Task: estimate the r2SCAN result for CoNiSi2 (space group Pmm2).
Answer: average DOS within approximately ±0.2 eV of the Fermi level 0.243 states/eV per atom, ⟨v_F⟩ 5.193 10⁵ m/s, spin polarization near the Fermi level -30.11 % and largest local spin magnetic moment μ_spin 0.570 μ_B

Q: What does PBEsol give for a (100)-oriented surface of ordered AgTiSi0.5Ge0.5 (space group Pmn2_1) (5.7 Å thick)?
A: The average DOS within approximately ±0.2 eV of the Fermi level is 0.900 states/eV per atom.

Q: What does PBE give for a (0001)-oriented surface of Hg3Li (space group P6_3/mmc) (9.6 Å thick) (remark: doubtful)?
A: The average DOS within approximately ±0.2 eV of the Fermi level is 0.515 states/eV per atom.

Task: estimate the WC result for CoAu (space group P4/mmm).
Answer: average DOS within approximately ±0.2 eV of the Fermi level 1.256 states/eV per atom, ⟨v_F⟩ 2.917 10⁵ m/s, spin polarization near the Fermi level -73.91 % and largest local spin magnetic moment μ_spin 1.789 μ_B

Q: What does PBE give for a (0001)-oriented surface of hcp Cu (6.2 Å thick) (remark: doubtful)?
A: The average DOS within approximately ±0.2 eV of the Fermi level is 0.358 states/eV per atom.

Task: estimate the r²SCAN+SOC result for a film with its surfaces parallel to the (101) planes of AlTh2 (~11 Å thick, outermost Th replaced by Sc).
Answer: average DOS within approximately ±0.2 eV of the Fermi level 1.075 states/eV per atom

Q: What does PBE+D3(BJ) give for a sheet of HfSeTe (space group P3m1) (3 layers)?
A: The average DOS within approximately ±0.2 eV of the Fermi level is 0.215 states/eV per atom.

Q: What does PBEsol give for the (11-20) surface of FeCo2 (space group P-6m2) (3.7 Å film)?
A: The average DOS within approximately ±0.2 eV of the Fermi level is 1.084 states/eV per atom, the spin polarization near the Fermi level is -59.61 % and the largest local spin magnetic moment μ_spin is 2.868 μ_B.

Q: What does LDA give for MoSi2-type Ti2Pd (space group I4/mmm)?
A: The average DOS within approximately ±0.2 eV of the Fermi level is 0.668 states/eV per atom and the ⟨v_F⟩ is 3.997 10⁵ m/s.

Task: estimate the PBE+SOC result for the (110) surface of YScAs2 (space group P4/mmm) (11.2 Å film).
Answer: average DOS within approximately ±0.2 eV of the Fermi level 0.090 states/eV per atom

Task: estimate the LDA result for a film with its surfaces parallel to the (001) planes of NiSi (~11 Å thick, outermost Si replaced by Al).
Answer: average DOS within approximately ±0.2 eV of the Fermi level 0.360 states/eV per atom

Q: What does rev-vdW-DF2 give for a (100)-oriented surface of AgIrSi2 (space group Pmn2_1) (5.4 Å thick)?
A: The average DOS within approximately ±0.2 eV of the Fermi level is 0.391 states/eV per atom.

Task: estimate the PBE result for a (010)-oriented surface of Ge2NiPd (space group P2_1/m) (5.3 Å thick).
Answer: average DOS within approximately ±0.2 eV of the Fermi level 0.457 states/eV per atom

Q: What does PBE give for AgAl3Cu (space group P3m1)?
A: The average DOS within approximately ±0.2 eV of the Fermi level is 0.294 states/eV per atom.

Q: What does PBE give for a film with its surfaces parallel to the (11-20) planes of NTa (thickness ≈ 10 Å)?
A: The average DOS within approximately ±0.2 eV of the Fermi level is 0.442 states/eV per atom.

Q: What does PBE give for CCrS (space group Pmn2_1)?
A: The average DOS within approximately ±0.2 eV of the Fermi level is 0.635 states/eV per atom.

Task: estimate the PBE+D3(BJ) result for a 2D form of BiC2V (space group P3m1) (2-layer-thick film).
Answer: average DOS within approximately ±0.2 eV of the Fermi level 0.508 states/eV per atom

Task: estimate the vdW-DF result for a (110)-oriented surface of B4OsRu (space group Pmm2) (4.9 Å thick).
Answer: average DOS within approximately ±0.2 eV of the Fermi level 0.393 states/eV per atom

Q: What does PBE give for a film with its surfaces parallel to the (110) planes of Al2CoIr (~8 Å thick, outermost Al replaced by Ti)?
A: The average DOS within approximately ±0.2 eV of the Fermi level is 0.786 states/eV per atom.

Q: What does PBE give for a (010)-oriented surface of marcasite-type NiSb2 (15.7 Å thick)?
A: The average DOS within approximately ±0.2 eV of the Fermi level is 0.493 states/eV per atom.

Q: What does PBEsol give for a (010)-oriented surface of CoHfNiSi2 (space group C2/m) (3.7 Å thick) (remark: doubtful)?
A: The average DOS within approximately ±0.2 eV of the Fermi level is 0.697 states/eV per atom.

Task: estimate the r2SCAN result for FeLiP (space group P4/nmm).
Answer: average DOS within approximately ±0.2 eV of the Fermi level 0.475 states/eV per atom

Q: What does r2SCAN give for a film with its surfaces parallel to the (110) planes of CTa (~8 Å thick, outermost Ta replaced by Zr)?
A: The average DOS within approximately ±0.2 eV of the Fermi level is 0.236 states/eV per atom.

Q: What does LDA give for the (10-10) surface of Ni2P (space group P-62m) (5.0 Å film)?
A: The average DOS within approximately ±0.2 eV of the Fermi level is 0.567 states/eV per atom.

Q: What does PBE give for the (110) surface of B2 NiAl (space group Pm-3m) (6.1 Å film)?
A: The average DOS within approximately ±0.2 eV of the Fermi level is 0.533 states/eV per atom.

Q: What does PBEsol give for the (11-20) surface of GeSiC (space group P3m1) (9.9 Å film)?
A: The average DOS within approximately ±0.2 eV of the Fermi level is 0.256 states/eV per atom.

Q: What does PBE give for a (110)-oriented surface of CdPb3Rh2 (space group Fmm2) (10.0 Å thick)?
A: The average DOS within approximately ±0.2 eV of the Fermi level is 0.707 states/eV per atom.

Task: estimate the PBE result for a (100)-oriented surface of CSTi4 (space group I-4m2) (8.9 Å thick).
Answer: average DOS within approximately ±0.2 eV of the Fermi level 0.771 states/eV per atom

Task: estimate the rev-vdW-DF2 result for a sheet of PdNb2S6 (space group C2/m) (2 layers).
Answer: average DOS within approximately ±0.2 eV of the Fermi level 0.171 states/eV per atom

Q: What does LDA give for a 2D form of NbSe2 (space group P6_3/mmc) (4-layer-thick film)?
A: The average DOS within approximately ±0.2 eV of the Fermi level is 0.912 states/eV per atom.

Q: What does SCC-DFTB (tight binding) give for a (10-11)-oriented surface of Ag (space group R-3m) (12.3 Å thick)?
A: The average DOS within approximately ±0.2 eV of the Fermi level is 0.337 states/eV per atom.

Task: estimate the r2SCAN result for a film with its surfaces parallel to the (100) planes of Ge4MnNb (t_film ≈ 8 Å, surface ∥ parent {001}_tet, Sn replacing the outermost Ge).
Answer: average DOS within approximately ±0.2 eV of the Fermi level 0.643 states/eV per atom, spin polarization near the Fermi level -21.53 % and largest local spin magnetic moment μ_spin 3.216 μ_B